DFT results

crystal	space group	system	method	remark	result
laurionite-type SrHOI	-	(010) surface plane, 10.5 Å thick layer	HSE12+SOC	-	computed Eg^dir 4.410 eV
BaAu3In3	Pmmn	-	HISS	-	computed band-gap energy 0.00 eV
Zr2VSe6	R-3	two-dimensional crystal, number of layers: 1	HSE06+D3(BJ)	-	largest single-site spin moment (m_max) 1.165 Bohr magnetons
FePd5	-	(010)-oriented film, approximately 11 Å thick, with Pt on the outermost Pd sites	HSE03	doubtful	DOS within ~0.2 eV of EF 0.473 states/eV per atom
NaLi3Au4Br8	R-3m	-	PET-OMat-S (machine-learned potential)	-	Hill-averaged shear modulus GH 4.88 GPa; E_Hill 13.24 GPa; C11 15.60 GPa; C12 6.67 GPa; C13 13.62 GPa; C33 77.33 GPa
NiGe	P4/nmm	(001) surface plane, 19.2 Å thick layer	PBEsol	-	vacuum work function 4.69 eV
Ag3PtF7	Cm	neutral Pt interstitial, simulation box of 33 atoms	HSE06	-	computed largest eigenvalue gap in the neighborhood of the Fermi level 2.284 eV; computed gap between the highest occupied and lowest unoccupied levels 2.284 eV
pyrite-type GeN2	Pa-3	Li substituting for Ge, 1 in 8	PBEsol	-	computed largest eigenvalue gap in the neighborhood of the Fermi level 1.815 eV; computed gap between the highest occupied and lowest unoccupied levels 0.000 eV